Compound & Case & Theory & Remark & Result \\
\hline
clean TiN(100) & reaction [C2H6N]* + Ru(cymene)(chd) → [C2H6N]Ru(cymene)* + chd (Ru(cymene)(chd) = (1,3-cyclohexadiene)(p-cymene)ruthenium) at a full inhibitor layer of bis(dimethylamino)dimethylsilane (bound by SiMe2(NMe2)2 → SiC4H12N* + C2H6N*; 1.1 per nm²), surface cell area 1.78 nm² & r²SCAN+rVV10 & not checked against measurements; from a constrained structure, not a true saddle & ΔE_TS (vs. separated reactants) 2.05 eV; energy barrier with respect to the adsorbed state 2.89 eV \\
a-Al₂O₃ with an OH site density of 7.2 sites/nm² & reaction [C5H7O2]* + Mo(NMe2)4 → NMe2* + [C5H7O2]Mo(NMe2)3* (Mo(NMe2)4 = tetrakis(dimethylamido)molybdenum) at a full inhibitor layer of acetylacetone (enol) (bound by Hacac + OH* → C5H7O2* + H2O; 3.6 per nm²), surface cell area 1.11 nm² & rev-vdW-DF2//r²SCAN+rVV10 & not checked against measurements; from a constrained structure, not a true saddle; one patch of a glass that a learned potential made; the slab has a lower form; the top may be a constrained point on the way into the layer & ΔE_TS (vs. separated reactants) 2.21 eV \\
amorphous Si3N4 with 4.3 NH2 and 4.3 NH per nm² & reaction N-H* + HfCp(NMe2)3 → N-Hf(C5H5)(NMe2)2* + HNMe2 (HfCp(NMe2)3 = (cyclopentadienyl)tris(dimethylamido)hafnium) at a full inhibitor layer of octylphosphonic acid (bound by OctPO3H2 + NH2* → PC8H18O3* + NH3; 4.3 per nm²), less one molecule per cell,, 1.16 nm² cell & optB88-vdW//r²SCAN+rVV10 & not checked against measurements; from a constrained structure, not a true saddle; its edge-sharing tetrahedra may be unusually reactive; one patch of a glass that a learned potential made; the reference layer relaxed to a lower form; the slab has a lower form & ΔE_TS (vs. separated reactants) 5.69 eV; energy barrier with respect to the adsorbed state 6.66 eV; transition-state destabilization by the inhibitor (positive if raised), inhibited minus uninhibited surface at their respective best sites 6.30 eV \\
methylated amorphous SiO2 (a model of SiOCH), with 2.8 Si-CH3 and 1.4 OH per nm² & reaction O-H* + Si(NCO)4 → O-Si(NCO)3* + HNCO at a full inhibitor layer of (dimethylamino)trimethylsilane (bound by SiMe3(NMe2) + H* → SiC3H9* + C2H7N; 0.7 per nm²), 1.45 nm² cell & rev-vdW-DF2//r²SCAN+rVV10 & not checked against measurements; one patch of a glass that a learned potential made; the slab may have a lower form & ΔE_TS (vs. separated reactants) 1.11 eV; energy barrier with respect to the adsorbed state 1.76 eV; transition-state destabilization by the inhibitor (positive if raised), inhibited minus uninhibited surface at their respective best sites 0.52 eV; reaction energy to the adsorbed products, relative to the separated reactants -0.48 eV; ΔE_r for non-interacting reactants going to non-interacting products -0.12 eV \\
a-HfO₂ with an OH site density of 6.7 sites/nm² & reaction O-H* + Hf(NMe2)4 → O-Hf(NMe2)3* + HNMe2 (Hf(NMe2)4 = tetrakis(dimethylamido)hafnium) at a full inhibitor layer of FC6H4NH2 (bound by FC6H4NH2 + OH* → C6H5NF* + H2O; 3.3 per nm²), surface cell area 1.19 nm² & rev-vdW-DF2//r²SCAN+rVV10 & not checked against measurements; a surface atom is drawn up, over an unknown barrier; from a constrained structure, not a true saddle; one patch of a glass that a learned potential made; the inhibitors move aside, over an unknown barrier & ΔE_TS (vs. separated reactants) 0.53 eV; energy barrier with respect to the adsorbed state 1.27 eV; transition-state destabilization by the inhibitor (positive if raised), inhibited minus uninhibited surface at their respective best sites 2.20 eV \\
clean Ru(0001) & reaction TiBr4 → TiBr3* + Br* at a full inhibitor layer of aniline (bound by aniline → C6H6N* + ½ H2; 1.9 per nm²), less one molecule per cell,, surface cell area 1.57 nm² & r²SCAN+rVV10 & not checked against measurements; from a constrained structure, not a true saddle & ΔE_TS (vs. separated reactants) -4.21 eV; transition-state destabilization by the inhibitor (positive if raised), inhibited minus uninhibited surface at their respective best sites 0.14 eV \\
clean Cu(111) & reaction [C4H9S]* + AlEt3 → Et* + [C4H9S]AlEt2 (AlEt3 = triethylaluminium) at a full inhibitor layer of butanethiol (bound by BuSH → C4H9S* + ½ H2; 6.1 per nm²), surface cell area 1.48 nm² & r²SCAN+rVV10 & not checked against measurements; a higher saddle may lie on the way; a surface atom is drawn up, over an unknown barrier; an inhibitor lifts off the surface, over an unknown barrier; an unconfirmed saddle & ΔE_TS (vs. separated reactants) 1.72 eV; energy barrier with respect to the adsorbed state 2.21 eV \\
hydroxylated hexagonal La2O3(0001), with 10.0 OH per nm² & reaction [C4H9S]* + HfCl4 → Cl* + [C4H9S]HfCl3 at a full inhibitor layer of butanethiol (bound by BuSH + OH* → C4H9S* + H2O; 5.8 per nm²), less one molecule per cell,, 1.20 nm² cell & r²SCAN+rVV10 & not checked against measurements; from a constrained structure, not a true saddle; other bonds change too; the slab has a lower form; the surface has many forms, and lower ones may exist; the true top may be higher & ΔE_TS (vs. separated reactants) 0.26 eV; energy barrier with respect to the adsorbed state 0.82 eV \\
native cobalt oxide, modelled as wurtzite CoO(0001) with 5.7 bridging OH/nm² & reaction O-H* + Ru(tmm)(CO)3 → O-Ru(CO)3(tmm·H)* (Ru(tmm)(CO)3 = tricarbonyl(trimethylenemethane)ruthenium) at a full inhibitor layer of aniline (bound by aniline + OH* → C6H6N* + H2O; 3.6 per nm²), surface cell area 1.40 nm² & r²SCAN+rVV10 & not checked against measurements; from a constrained structure, not a true saddle; the true top may be higher & ΔE_TS (vs. separated reactants) 2.20 eV; energy barrier with respect to the adsorbed state 2.89 eV; transition-state destabilization by the inhibitor (positive if raised), inhibited minus uninhibited surface at their respective best sites 2.00 eV \\
Mo(110) surface covered by half a monolayer of oxygen on triply coordinated sites in a (2×1) pattern & reaction [C6H5N]H* + Ru(EtCp)2 → [C6H5N]Ru(EtCp)* + EtCpH (Ru(EtCp)2 = bis(ethylcyclopentadienyl)ruthenium) at a full inhibitor layer of aniline (bound by aniline → C6H6N* + ½ H2; 3.9 per nm²), less one molecule per cell,, surface cell area 1.82 nm² & optB88-vdW//r²SCAN+rVV10 & not checked against measurements; from a constrained structure, not a true saddle & ΔE_TS (vs. separated reactants) 3.67 eV; energy barrier with respect to the adsorbed state 4.65 eV \\
Si0.5Ge0.5(100), with OH on each dimer's Si and H on its Ge, on alternate sides of the row & reaction O-H* + Ru(EtCp)2 → O-Ru(EtCp)* + EtCpH (Ru(EtCp)2 = bis(ethylcyclopentadienyl)ruthenium) at a full inhibitor layer of (dimethylamino)trimethylsilane (bound by SiMe3(NMe2) + H* → SiC3H9* + C2H7N; 3.3 per nm²), less one molecule per cell,, 1.22 nm² cell & optB88-vdW//r²SCAN+rVV10 & not checked against measurements; one random arrangement of the alloy & ΔE_TS (vs. separated reactants) 0.97 eV; energy barrier with respect to the adsorbed state 2.20 eV; transition-state destabilization by the inhibitor (positive if raised), inhibited minus uninhibited surface at their respective best sites 0.24 eV; reaction energy to the adsorbed products, relative to the separated reactants 0.82 eV; ΔE_r for non-interacting reactants going to non-interacting products 1.58 eV \\
hydroxylated rutile SnO₂(110), with 4.7 terminal OH and 4.7 bridging OH per nm² & reaction Ru(tmm)(CO)3 → Ru(tmm)(CO)2* + CO (Ru(tmm)(CO)3 = tricarbonyl(trimethylenemethane)ruthenium) at a full inhibitor layer of (dimethylamino)trimethylsilane (bound by SiMe3(NMe2) + H* → SiC3H9* + C2H7N; 2.3 per nm²), surface cell area 1.29 nm² & HSE06-D3(BJ)//r²SCAN+rVV10 & not checked against measurements; from a constrained structure, not a true saddle; its electronic state is in doubt; sensitive to the slab's thickness & ΔE_TS (vs. separated reactants) 4.58 eV; energy barrier with respect to the adsorbed state 5.03 eV; transition-state destabilization by the inhibitor (positive if raised), inhibited minus uninhibited surface at their respective best sites 3.52 eV \\